Calculated properties

Task: estimate the DFT-r2SCAN result for hexagonal ThMgFe₈B₂ in P6/mmm, No. 191.
Answer: magnetic moment 1.50 μB/atom

Q: What does DFT-r2SCAN give for AuO2 in P21/c?
A: The magnetic moment is 0.00 μB/atom.